## monoclinic Hf$_2$ZrNiPd$_3$As$_4$ [Pm, #6]
r2SCAN results
atomic volume: 17.4 Å³/atom